{"formula": "cubic NdSe (100) on a cubic LaSe (100) substrate", "xc": "r²SCAN+rVV10", "work of separation [J/m²]": 1.56, "shortest distance across [Å]": 2.98, "contact potential [eV]": 0.226}
{"formula": "tetragonal Sn (110) on a cubic ZrN (100) substrate", "xc": "r²SCAN+rVV10", "work of separation [J/m²]": 1.40, "shortest distance across [Å]": 2.73, "contact potential [eV]": 2.37}
{"formula": "hexagonal WC (11-20) on a rhombohedral CaCO3 (0001) substrate", "xc": "r²SCAN+rVV10", "remark": "this method failed a lab check: work of separation", "work of separation [J/m²]": 1.34}
{"formula": "monoclinic TaON (100) on a monoclinic ScTaO4 (010) substrate", "xc": "r²SCAN+rVV10", "work of separation [J/m²]": 1.80, "shortest distance across [Å]": 2.05, "interface dipole [eV]": 1.43}
{"formula": "P-31m SrSb2O6(11-20) on P312 SrGeTeO6(11-20)", "xc": "r²SCAN+rVV10", "work of separation [J/m²]": 2.89, "shortest distance across [Å]": 1.88, "interface dipole [eV]": 0.118}
{"formula": "trigonal MgCl2 (0001) on a rhombohedral MgPSe3 (0001) substrate", "xc": "r²SCAN+rVV10", "work of separation [J/m²]": 0.213, "shortest distance across [Å]": 3.84, "interface dipole [eV]": -0.0248}
{"formula": "hexagonal MoS2 (0001) on an α-B6O (0001) substrate", "xc": "r²SCAN+rVV10", "work of separation [J/m²]": 0.637, "shortest distance across [Å]": 2.10, "interface dipole [eV]": 0.308}
{"formula": "hexagonal Ti (10-11) on a tetragonal AgInS2 (103) substrate", "xc": "r²SCAN+rVV10", "remark": "this method failed a lab check: work of separation", "work of separation [J/m²]": 3.47}
{"formula": "rock-salt KF (100) on an orthorhombic CaBr2 (100) substrate", "xc": "r²SCAN+rVV10", "work of separation [J/m²]": 0.108, "shortest distance across [Å]": 3.32, "interface dipole [eV]": -0.347}
{"formula": "cubic TiN (100) on a rhombohedral SrSn2As2 (0001) substrate, coincidence cell 2", "xc": "r²SCAN+rVV10", "work of separation [J/m²]": 0.563, "shortest distance across [Å]": 3.01, "contact potential [eV]": -0.980}
{"formula": "hexagonal Mg (0001) on a tetragonal ZrSiS (001) substrate", "xc": "r²SCAN+rVV10", "work of separation [J/m²]": 0.762, "shortest distance across [Å]": 2.45, "contact potential [eV]": -0.951}
{"formula": "P42/mnm NiF2(100) on P41212 TeO2(101)", "xc": "r²SCAN+rVV10", "work of separation [J/m²]": 0.547, "shortest distance across [Å]": 2.06, "interface dipole [eV]": 1.39}